DFT results

Task: estimate the r2SCAN result for Cd on Ga's site next to interstitial Be in wurtzite GaN (P63mc) (charge +1).
Answer: net atomic charge from Bader analysis for one N atom 0.4 Å from the center of the defect -1.84 e, Ga Bader charge averaged over 2 atoms located 2.0 Å from the center of the defect 1.59 e, net atomic charge from Bader analysis for one Ga atom 2.2 Å from the center of the defect 1.61 e, N Bader charge averaged over 2 atoms located 3.0 Å from the center of the defect -1.84 e, net atomic charge from Bader analysis for one N atom 3.2 Å from the center of the defect -1.58 e and net atomic charge from Bader analysis for one N atom 3.3 Å from the center of the defect -1.61 e